r²SCAN predicts that CrScLa₂S₆(10-1) surface (P2₁/c) (top layer S, then S and S) has a filled surface-state level above Ev of 0.14 eV and a tensile surface stress τ averaged over in-plane directions of 0.7 N/m.

r²SCAN gives PtLaSi₂(110) surface (Cmcm) (top layer La, then Si) a shift of the outer La atoms toward the vacuum, relative to the slab midplane of -0.19 angstrom.

r2SCAN+rVV10 predicts that the (11-20) surface of Ba3N (P63/mcm) (ending in Ba over 2 Ba) has a tensile surface stress τ averaged over in-plane directions of 0.2 N/m.

r²SCAN gives the (110) surface of MgAlON (Pca21) (ending in AlN over MgO, from the bulk band edges) a valence band maximum below the vacuum level of 5.58 eV.

r2SCAN with HSE06 band edges predicts that the point defect Caᵢ in grossite (calcium dialuminate) (remark: further charges may be stable) has an unpaired-electron count n_unp at a net charge of +2 of 0.00 and an unpaired-electron count n_unp at a net charge of +1 of 1.

HSE06 gives ZrSrN₂(10-11) surface (R-3m) (top layer a half layer of Sr, then N, from the bulk band edges) a conduction band minimum below the vacuum level of 1.43 eV.

r²SCAN predicts that the point defect V_Ga× in GaPtZr (P-62m) (gallium-rich environment) (remark: Another defect let the crystal relax to a form that is 8 meV per atom lower, so the crystal may be unstable, though in a metal so small a gain may come from the sampling of k-points) has an unrelaxed defect formation energy of 2.71 eV and a ΔM_tot of 0.0 Bohr magnetons.

r2SCAN+rVV10 with HSE06 band edges predicts that the point defect Asᵢ in AlSr₃As₃ (Cmce) (at the allowed chemical potentials that minimize its formation energy) has a formation energy with the Fermi level at midgap of 2.10 eV.

r²SCAN gives Ir₄SrB₄(100) surface (P4₂/n) (top layer Sr, then Ir) a work function of 2.25 eV.

DD-RSH-CAM predicts that C vacancy in C15H13ClN2O2S (P-1) (site 2i at 0.24 0.99 0.43) (remark: further charges may be stable) has a (0/+2) CTL above the VBM of 0.02 eV and a (0/+2) CTL below the CBM of 4.49 eV.

r2SCAN with HSE06 band edges predicts that HgAg₂SiS₄ (I-42m) has a p-type pinning level above the valence band edge of 0.36 eV and an n-type Fermi-level limit below the conduction band edge of 0.43 eV.

r²SCAN gives AgMgCa(100) surface (Pnma) (top layer Ca, then Mg) a surface energy of 0.83 J m-2.